Calculated properties

r2SCAN molecular dynamics gives the recoil ejection of SiCl from the surface of initially bare Si(100), with buckled dimers (p(2×2)), then modified (added HCl: 0.8 per nm²) (kick along the outward normal to the group SiCl as a whole, which has 3 Si-Si bonds to the surface and whose Si lies 1.94 Å below the highest atom, 1.18 nm² cell at 0 K, one trajectory after a recoil of 9.184 eV) a maximum attractive force on the departing SiCl of 4.51 eV/Å, an outward normal displacement Δz of SiCl at the force maximum of 1.09 angstrom, a polar emission angle of SiCl on clearing the surface of 64 deg, a surface-parallel component of the SiCl translational energy at escape of 0.56 eV, a kinetic energy of the SiCl group about its centre of mass as it comes free of 0.29 eV and a lattice kinetic energy as the departing SiCl clears the slab of 0.95 eV.